DFT results

Q: What does r²SCAN+rVV10 shifted to the HSE06 gap give for VOCl3 in #62?
A: The refractive index along the a axis at 589 nm is 1.94, the refractive index along the b axis at 589 nm is 2.03 and the real part of the refractive index for E ∥ c at 589 nm is 2.02.

Task: estimate the r²SCAN shifted to the HSE06 gap result for CaCu3O4 in #65.
Answer: refractive index along the a axis at 589 nm 2.83, refractive index along the b axis at 589 nm 2.69 and real part of the refractive index for E ∥ c at 589 nm 1.86

Measurements on CaAs2O6 (P-31m) find a refractive index of 1.635 (at 589 nm, greatest principal value).
Q: What does r²SCAN shifted to the HSE06 gap give for CaAs2O6 in #15?
A: The index of refraction at 589 nm along a principal axis tilted 21° from a is 1.80, the refractive index along the b axis at 589 nm is 1.84 and the n at 589 nm along the indicatrix axis 23° from the crystallographic c axis is 1.86.

Q: What does r²SCAN+rVV10 shifted to the HSE06 gap give for Ba2MnAlS5 in #36?
A: The refractive index along the a axis at 589 nm is 2.50, the refractive index along the b axis at 589 nm is 2.64 and the real part of the refractive index for E ∥ c at 589 nm is 2.51.

Task: estimate the r²SCAN+U shifted to the HSE06 gap result for BaVF6 in #2.
Answer: index of refraction at 589 nm along a principal axis tilted 36° from b 1.61, n at 589 nm along the indicatrix axis 12° from the crystallographic c axis 1.62 and index of refraction at 589 nm along a principal axis tilted 44° from a 1.66

Task: estimate the r²SCAN+rVV10 shifted to the HSE06 gap result for C12H14O2S in #4.
Answer: n at 589 nm along the indicatrix axis 30° from the crystallographic c axis 1.73, refractive index along the b axis at 589 nm 1.80 and index of refraction at 589 nm along a principal axis tilted 45° from a 1.92

Task: estimate the r²SCAN shifted to the HSE06 gap result for Y2Te4O11 in #15.
Answer: n at 589 nm along the indicatrix axis 46° from the crystallographic c axis 2.00, refractive index along the b axis at 589 nm 2.14 and index of refraction at 589 nm along a principal axis tilted 30° from a 2.26

Task: estimate the r²SCAN+rVV10 shifted to the HSE06 gap result for Ac2CdN2Br2 in #12.
Answer: index of refraction at 589 nm along a principal axis tilted 53° from a 2.29, n at 589 nm along the indicatrix axis 21° from the crystallographic c axis 2.32 and refractive index along the b axis at 589 nm 2.36

Task: estimate the r²SCAN shifted to the HSE06 gap result for Tl2CeU3O12 in R-3m.
Answer: no(589 nm) 2.11 and real part of the refractive index for E ∥ c at 589 nm 2.15

Q: What does r²SCAN shifted to the HSE06 gap give for K2YbMoO4(PO4) in #73?
A: The refractive index along the a axis at 589 nm is 1.64, the refractive index along the b axis at 589 nm is 1.68 and the real part of the refractive index for E ∥ c at 589 nm is 1.65.

Task: estimate the r²SCAN shifted to the HSE06 gap result for Na3LiCe3S8 in #166.
Answer: no(589 nm) 3.14 and real part of the refractive index for E ∥ c at 589 nm 2.53

Q: What does r²SCAN+U shifted to the HSE06 gap give for CrO(PO4) in P-1?
A: The index of refraction at 589 nm along a principal axis tilted 11° from b is 2.03, the index of refraction at 589 nm along a principal axis tilted 21° from a is 2.05 and the n at 589 nm along the indicatrix axis 39° from the crystallographic c axis is 2.13.

Q: What does r²SCAN shifted to the HSE06 gap give for Ba11(CN2)2N6 in P42/mnm?
A: The no(589 nm) is 2.99 and the real part of the refractive index for E ∥ c at 589 nm is 2.74.

Task: estimate the r²SCAN+rVV10 shifted to the HSE06 gap result for Li2Pb3Br8 in #12.
Answer: index of refraction at 589 nm along a principal axis tilted 31° from a 2.11, refractive index along the b axis at 589 nm 2.15 and n at 589 nm along the indicatrix axis 10° from the crystallographic c axis 2.15

Task: estimate the r²SCAN+rVV10 shifted to the HSE06 gap result for NaLiPuCl6 in #163.
Answer: no(589 nm) 1.84 and real part of the refractive index for E ∥ c at 589 nm 1.79

Q: What does r²SCAN shifted to the HSE06 gap give for CaScS2F in #129?
A: The no(589 nm) is 2.42 and the real part of the refractive index for E ∥ c at 589 nm is 2.64.

Task: estimate the r²SCAN+U shifted to the HSE06 gap result for BiNiNbO5 in #2.
Answer: index of refraction at 589 nm along a principal axis tilted 35° from b 2.16, n at 589 nm along the indicatrix axis 49° from the crystallographic c axis 2.17 and index of refraction at 589 nm along a principal axis tilted 37° from a 2.22

Task: estimate the r²SCAN+rVV10 shifted to the HSE06 gap result for Cs2RbTlI4 in #10.
Answer: n at 589 nm along the indicatrix axis 36° from the crystallographic c axis 1.89, index of refraction at 589 nm along a principal axis tilted 17° from a 1.90 and refractive index along the b axis at 589 nm 1.90

Task: estimate the r²SCAN+rVV10 shifted to the HSE06 gap result for Cs2KTaPo4 in #121.
Answer: no(589 nm) 2.94 and real part of the refractive index for E ∥ c at 589 nm 2.99

Q: What does r²SCAN+rVV10 shifted to the HSE06 gap give for C8H23AgN2O5 in #2?
A: The index of refraction at 589 nm along a principal axis tilted 39° from b is 1.58, the n at 589 nm along the indicatrix axis 37° from the crystallographic c axis is 1.61 and the index of refraction at 589 nm along a principal axis tilted 39° from a is 1.63.

Q: What does r²SCAN shifted to the HSE06 gap give for LiPbYS3 in C2/m?
A: The n at 589 nm along the indicatrix axis 3° from the crystallographic c axis is 2.74, the refractive index along the b axis at 589 nm is 2.94 and the refractive index at 589 nm for light polarized almost perpendicular to the bc plane is 2.96.

Q: What does r²SCAN+rVV10 shifted to the HSE06 gap give for RbBa2US5 in #71?
A: The refractive index along the a axis at 589 nm is 2.39, the refractive index along the b axis at 589 nm is 2.34 and the real part of the refractive index for E ∥ c at 589 nm is 2.45.

Q: What does r²SCAN+rVV10 shifted to the HSE06 gap give for SrYAuTe2Se in #63?
A: The refractive index along the a axis at 589 nm is 3.58, the refractive index along the b axis at 589 nm is 3.52 and the real part of the refractive index for E ∥ c at 589 nm is 3.33.

Q: What does r²SCAN+rVV10 shifted to the HSE06 gap give for Rb3Ho3ThTe8 in #166?
A: The no(589 nm) is 2.98 and the real part of the refractive index for E ∥ c at 589 nm is 2.57.

Q: What does r²SCAN shifted to the HSE06 gap give for SrMg2MnH8 in #164?
A: The no(589 nm) is 2.07 and the real part of the refractive index for E ∥ c at 589 nm is 1.99.

Task: estimate the r²SCAN+rVV10 shifted to the HSE06 gap result for CsK2CdCl5 in #71.
Answer: refractive index along the a axis at 589 nm 1.67, refractive index along the b axis at 589 nm 1.66 and real part of the refractive index for E ∥ c at 589 nm 1.67

Task: estimate the r²SCAN+rVV10 shifted to the HSE06 gap result for C12H18N4 in #14.
Answer: index of refraction at 589 nm along a principal axis tilted 28° from a 1.72, refractive index along the b axis at 589 nm 1.78 and n at 589 nm along the indicatrix axis 49° from the crystallographic c axis 1.89

Task: estimate the r²SCAN shifted to the HSE06 gap result for Li8PtO6 in #148.
Answer: no(589 nm) 1.95 and real part of the refractive index for E ∥ c at 589 nm 1.99

Task: estimate the r²SCAN+U shifted to the HSE06 gap result for V2(PO4)3 in #2.
Answer: index of refraction at 589 nm along a principal axis tilted 37° from b 2.37, n at 589 nm along the indicatrix axis 28° from the crystallographic c axis 2.48 and index of refraction at 589 nm along a principal axis tilted 58° from a 2.81

Q: What does r²SCAN shifted to the HSE06 gap + SOC give for Bi4O5Br2 in #4?
A: The index of refraction at 589 nm along a principal axis tilted 29° from a is 2.39, the refractive index along the b axis at 589 nm is 2.48 and the n at 589 nm along the indicatrix axis 37° from the crystallographic c axis is 2.49.

Task: estimate the r²SCAN+rVV10 shifted to the HSE06 gap result for Tl2CeGeS4 in #10.
Answer: index of refraction at 589 nm along a principal axis tilted 45° from a 3.30, refractive index along the b axis at 589 nm 3.37 and n at 589 nm along the indicatrix axis 28° from the crystallographic c axis 3.50

Q: What does r²SCAN+rVV10 shifted to the HSE06 gap give for C6H6N4O3Pb in #14?
A: The n at 589 nm along the indicatrix axis 30° from the crystallographic c axis is 1.86, the index of refraction at 589 nm along a principal axis tilted 45° from a is 2.01 and the refractive index along the b axis at 589 nm is 2.15.